When the reaction Ru(EtCp)2 → C14H17Ru* + H* (by C-H scission, on the surface's metal atoms; Ru(EtCp)2 = bis(ethylcyclopentadienyl)ruthenium) on Ru(0001), with a quarter layer of O in hcp hollows (2×2) (1.01 nm² cell) is calculated with r2SCAN+rVV10 (remark: not checked against measurements), the ΔE_rxn (separated reactants → adsorbed products, surface annealed) is -1.49 eV.
When the reaction NH3* → NH2* + H* on Rh(111) precovered with 6.0 N per nm² (1.01 nm² cell) is calculated with rev-vdW-DF2 (remark: not checked against measurements; the layer rearranges into a lower form than its reference; the layer has a lower arrangement that the search missed), the reaction energy relative to isolated adsorbed species, without coadsorbate interactions is 0.75 eV.
We ran HSE06-D3(BJ)//r2SCAN+rVV10 on the reaction Si2H5* + H* → SiH2* + SiH4(g) (elimination from an adsorbed fragment; the group's SiH3 leaves with the other site's H) at two neighbouring atoms of a step's edge (Si-Si2H5 and Si-H) on otherwise H-covered Si(001)-2×1 with unrebonded SB steps (4.73 nm² cell) (remark: not checked against measurements) and found that its reaction energy including product desorption is 1.28 eV and its reaction energy with products still adsorbed is 2.43 eV.
We ran RPBE//r2SCAN+rVV10 on the etch step Br2(g) → Br (on 1 O and 2 Sr) + Br (on 2 Sr) (Br2 breaking its Br-Br bond) on adsorbate-free, SrO-terminated (001) slab of tetragonal SrTiO3 (in-plane supercell area: 1.21 nm2) (remark: not checked against measurements) and found that its ΔE from the separated reactants to the product is -1.32 eV.
We ran rev-vdW-DF2//r2SCAN+rVV10 on the reaction O-H* + Hf(NEtMe)4 → O-Hf(NEtMe)3* + HNEtMe (Hf(NEtMe)4 = tetrakis(ethylmethylamido)hafnium) at a full inhibitor layer of acetic acid (bound by AcOH + OH* → C2H3O2* + H2O; 6.7 per nm²), less one molecule per cell, on a-HfO2 (6.7 OH/nm²) (1.19 nm² periodic slab model) (remark: not checked against measurements; a surface atom is drawn up, over an unknown barrier; one patch of a glass that a learned potential made; the separated products may be too high) and found that its reaction energy including product desorption, relative to the separated reactants is -0.70 eV.
When the reaction CH3C(CH)OH* → CH3C(CH)O* + H* on Ni/Si-terminated NiSi(111) is calculated with r2SCAN+rVV10//rev-vdW-DF2 (remark: not checked against measurements), the reaction energy relative to isolated adsorbed species, without coadsorbate interactions is -1.33 eV.
We ran optB88-vdW//rev-vdW-DF2 on the reaction Ta(NH3)F3* → Ta(NH3)F2* + F* on N-terminated ε-TaN(10-11) (remark: this method puts whole depositions too far uphill) and found that its reaction energy relative to isolated adsorbed species, without coadsorbate interactions is -0.71 eV.
When the reaction MoO2Cl2 → MoOCl2* + O* at a full inhibitor layer of phenol (bound by phenol → C6H5O* + ½ H2; 2.6 per nm²) on bare Mo(110) (1.54 nm² cell) is calculated with rev-vdW-DF2//r2SCAN+rVV10 (remark: not checked against measurements), the reaction energy from the separated reactants to the adsorbed products is -1.21 eV.
When the surface reaction Ti(CH3)Cl3(ads) + SiI3(ads) → Ti(CH3)Cl2(ads) + SiClI3(ads) on Si-terminated C54 TiSi2(111) is calculated with r2SCAN+rVV10//rev-vdW-DF2 (remark: this method puts whole depositions too far uphill; a pose that displaces a surface atom is lower), the reaction energy relative to isolated adsorbed species, without coadsorbate interactions is 1.17 eV.
We ran r2SCAN on r2SCAN+rVV10 geometries on the reaction Si-N + HF → Si-F + H-N of one molecule with one Si-N bond in Hf2Si2O5N2 (amorphous) (minimum over the sampled bonds of this type) (remark: the same calculation in r2SCAN+rVV10 missed its lab check on reaction energies; a learned potential made the glass; the search is unsure in glasses with a metal) and found that its product-state energy with the free molecule plus empty glass as the zero of energy (negative = more stable) is -2.45 eV.
When AlClI2_ads → AlI2_ads + Cl_ads on aluminum-terminated theta-phase CuAl2(001) is calculated with r2SCAN+rVV10//rev-vdW-DF2 (remark: this method puts whole depositions too far uphill), the reaction energy relative to isolated adsorbed species, without coadsorbate interactions is 0.00 eV.
We ran optB88-vdW//rev-vdW-DF2 on the reaction SiI2N(CH3)2* → N(CH3)2* + SiI2* on Si-terminated NbSi2(10-12) (remark: not checked against measurements; the surface itself rearranges) and found that its reaction energy relative to isolated adsorbed species, without coadsorbate interactions is -0.10 eV.
When the fragmentation of adsorbed CHOH into CH and OH adspecies on Si-terminated t-MoSi2(112) is calculated with r2SCAN+rVV10//rev-vdW-DF2 (remark: not checked against measurements; the surface itself rearranges), the reaction energy relative to isolated adsorbed species, without coadsorbate interactions is -2.07 eV.
We ran r2SCAN+rVV10//rev-vdW-DF2 on the AlH(CH3)2Br + TiBr3 → Ti(CH3)Br3 + AlH(CH3)Br reaction with all species adsorbed on Al-terminated Al3Ti(110) (remark: this method puts whole depositions too far uphill; may include the slab's own magnetism; the program warned about an electronic state) and found that its reaction energy relative to isolated adsorbed species, without coadsorbate interactions is -0.22 eV.
We ran optB88-vdW//rev-vdW-DF2 on formation of cyclo[CCCH2CH2CCCH2CH2]* and H* from cyclo[CCCH2CH2CCHCH2CH2]* on the Ir(211) facet (remark: not checked against measurements) and found that its reaction energy relative to isolated adsorbed species, without coadsorbate interactions is 0.26 eV.
When N(CH3)3* → CH3N(CH2)CH3* + H* on Ni(111) is calculated with r2SCAN+rVV10//rev-vdW-DF2 (remark: not checked against measurements), the reaction energy relative to isolated adsorbed species, without coadsorbate interactions is -0.05 eV.
We ran RPBE//rev-vdW-DF2 on cleavage of hydrogen from surface-bound CH3C(CH2)NH2, with CH3C(CH)NH2 and H both staying adsorbed, on CoSi2(111) terminated by silicon (remark: not checked against measurements) and found that its reaction energy relative to isolated adsorbed species, without coadsorbate interactions is 0.04 eV.
When AlClI2(a) → AlClI(a) + I(a) on IrAl(110)-Al/Ir is calculated with optB88-vdW//rev-vdW-DF2 (remark: this method puts whole depositions too far uphill), the reaction energy relative to isolated adsorbed species, without coadsorbate interactions is 0.04 eV.
We ran r2SCAN+rVV10 on the reaction NH2* + H* → NH3(g) (recombinative desorption) at two neighbouring top atoms (Ga-NH2 and Ga-H) on H-passivated Al0.25Ga0.75N(0001), except at the reaction site (three-quarters of the surface atoms H-terminated, A = 1.04 nm² per cell) (remark: not checked against measurements; one random arrangement of the alloy; the surface rearranged as it relaxed) and found that its reaction energy including product desorption is 2.91 eV, its reaction energy with products still adsorbed is 1.12 eV and its desorption energy E_des (gaseous product) is 1.79 eV.
When the reaction B2H6 → H* + B2H5* (dissociative adsorption) on uncovered W(110) surface (1.13 nm² simulation cell) is calculated with RPBE//r2SCAN+rVV10 (remark: not checked against measurements; other bonds change too), the ΔE_rxn from the separated reactants to the product is -1.35 eV.
When the reaction Si-H + HF → Si-F + H2 of one molecule with one Si-H bond in amorphous hydrogenated silicon carbonitride (a-SiCN:H) containing 21 at.% hydrogen (Si46N32C26H28 model) (at one Si–H bond of length 1.48 Å chosen for an energetically low product, with nearest neighbours 1 H and 3 N for the attacked atom and 1 Si for the leaving atom) is calculated with rev-vdW-DF2 on r2SCAN+rVV10 geometries (remark: the same calculation in r2SCAN+rVV10 missed its lab check on reaction energies; the glass is a bond-switching model; this glass's gap and easiest reactions may be those of defects), the energy of reaction (referenced to the free gas and pristine glass, with the byproduct desorbed to the gas phase, negative when favorable) is -1.44 eV.
We ran rev-vdW-DF2 on the reaction AlH(CH3)* → AlH* + CH3* on Al-terminated γ-TiAl(110) (remark: this method puts whole depositions too far uphill) and found that its reaction energy relative to isolated adsorbed species, without coadsorbate interactions is 0.40 eV.
We ran rev-vdW-DF2 on AlHCl2* → AlHCl* + Cl* on Cu(111) (remark: this method puts whole depositions too far uphill) and found that its reaction energy relative to isolated adsorbed species, without coadsorbate interactions is 0.29 eV.
We ran r2SCAN+rVV10//rev-vdW-DF2 on the reaction Al(CH3CH(CH2)CH3)2(CH3)* → Al(CH3CH(CH2)CH3)2* + CH3* on Al-terminated Al3Ta(110) (remark: this method puts whole depositions too far uphill; a bond is so stretched that an adsorbate may be little more than its pieces) and found that its reaction energy relative to isolated adsorbed species, without coadsorbate interactions is 0.34 eV.